CdHg2ZnS4 (R3m) | HISS+SOC | theoretical minimum direct band gap: 1.648 eV
Ba2ScO3F (P4/nmm), on the lattice of Ba2YO3F | DSH | theoretical minimum direct band gap: 6.847 eV
BiTeF (P3m1), +1.6% uniaxial strain along [11-20], other dimensions held | r²SCAN+D3(BJ) | theoretical minimum direct band gap: 1.431 eV
Cu2GaAlSe4 (I-4) | PBEsol | theoretical minimum direct band gap: 0.501 eV